{"compound": "w-AlN", "system": "defect pair of Y incorporated on the Al sublattice and an Al vacancy, charge -2, spin 1/2, about Cs symmetry, nucleus: N with 3 Al at 1.81 to 2.06 Å and 1 Y at 2.17 Å, 2.91 Å from the atom with the most spin", "method": "r2SCAN on HSE06 geometries", "quadrupole coupling eQVzz/h of ¹⁴N [MHz]": -1.09, "net spin on the atom (in its Voronoi cell) [electrons]": 0.058}
{"compound": "a Ga vacancy near the interface of Al2O3 on As-terminated In0.5Ga0.5As(001)", "system": "2.4 Å into the In0.5Ga0.5As from interface 2, the lower As-terminated (001) face of In0.5Ga0.5As against Al2O3, at a site bonded to 4 As", "method": "HSE", "remark": "one site in one model; shallow levels aren't counted; the defect moves or rebonds away from this site", "stable charge across the gap of In0.5Ga0.5As [e]": 1}
{"compound": "CH3OH* → CH3O* + H* on ethylbenzene-precovered Mo(321) (1.2 molecules/nm²)", "system": "1.67 nm² cell, PhEt: ethylbenzene", "method": "harmonic transition-state theory on optB88-vdW//rev-vdW-DF2", "remark": "the same calculation in rev-vdW-DF2 missed its lab check on clean surfaces' barriers", "log10 of the forward rate constant in s⁻¹ (200 °C)": 12.1, "log10 of the forward rate constant in s⁻¹ (300 °C)": 12.3, "log10 of the forward rate constant in s⁻¹ (400 °C)": 12.5, "log10 of the backward rate constant in s⁻¹ (300 °C, per site at unit coverages)": -4.9}
{"compound": "the reaction H2* → 2 H* on Al-terminated Al3Ti(110) precovered with 8.6 CH3 per nm²", "system": "1.4 nm² cell", "method": "r2SCAN+rVV10//rev-vdW-DF2", "remark": "not checked against measurements; the surface itself rearranges; the layer rearranges into a lower form than its reference; the layer has a lower arrangement that the search missed; the layer is metastable", "reaction energy (each species adsorbed separately) [eV]": -0.69}
{"compound": "(001) SrTiO3/SrZrO3 perovskite SL", "system": "3/1 cation-layer stacking, stress-free Pc structure", "method": "r2SCAN+rVV10", "remark": "not checked against measurements; its symmetry isn't settled", "calculated band gap [eV]": 2.65}
{"compound": "monoclinic HfO2", "space_group": "P21/c", "system": "C on O's site next to Mg on Hf's site, charge 0, spin 1, on the O site with 3 Hf at a mean 2.08 Å, about C1 symmetry, nucleus: Hf with 6 O at 2.09 to 2.18 Å and 1 C at 2.34 Å, 2.34 Å from the atom with the most spin", "method": "DD-PBE0 on HSE06 geometries", "remark": "the ground state is unsure; the isotropic part lacks core polarization", "isotropic ¹⁷⁷Hf hyperfine coupling a [MHz]": 52.2, "axial ¹⁷⁷Hf hyperfine coupling b (A∥ = a + 2b) [MHz]": 5.06}
{"compound": "gas-phase silylation TS for Ti(CH3)Cl3 + SiH2Cl2 → Ti(SiHCl2)(CH3)Cl2 + HCl", "system": "reaction path with spin multiplicity 1", "method": "ωB97X-D3(BJ)", "Ti-Cl distance (breaking bond) [Å]": 2.47, "Ti-Cl Mayer bond order (breaking bond)": 0.60, "H-Si distance (breaking bond) [Å]": 2.02, "H-Si Mayer bond order (breaking bond)": 0.13, "Ti-Si distance (forming bond) [Å]": 2.60, "Ti-Si Mayer bond order (forming bond)": 0.75}
{"compound": "zinc-blende SiGe", "space_group": "F-43m", "system": "B on Si's site next to interstitial F, an ordered alloy, charge -1, spin 1/2, about C3v symmetry, nucleus: F with 1 B at 1.43 Å, part of the defect, 2.2 Å from the atom with the most spin", "method": "r2SCAN on HSE06 geometries", "remark": "this charge is never the stable one; probably depends on the cell's size; in a test radical the isotropic part was over 25% off the all-electron value", "isotropic ¹⁹F hyperfine coupling a [MHz]": 392, "axial ¹⁹F hyperfine coupling b (A∥ = a + 2b) [MHz]": 16.9}